When a Zn atom (bonded to 4 O; 2.96 Å from the defect) at an O vacancy holding two H (charge +2; as one H on metal and a hydroxyl; the missing O was bonded to 4 Zn; nearest metals Zn at 1.9 Å, Zn at 1.9 Å, Zn at 2.3 Å, Zn at 2.9 Å and Zn at 3.1 Å) in amorphous Ga-Zn-O with Ga:Zn = 1:5 is calculated with r2SCAN meta-GGA (remark: such values missed their lab check; a learned potential made the glass), the electric quadrupole interaction constant C_Q(⁶⁷Zn) is 32.2 MHz and the quadrupole asymmetry parameter η is 0.23.
When a Zn atom (bonded to 4 O at 1.95 to 1.98 Å) in amorphous Ga-Zn-O with Ga:Zn = 1:2 (defect-free, melt-quenched sample 4) is calculated with r2SCAN with semicore states (remark: such values missed their lab check; a learned potential made the glass; the sign means little, as η is near 1), the electric quadrupole interaction constant C_Q(⁶⁷Zn) is 10.3 MHz.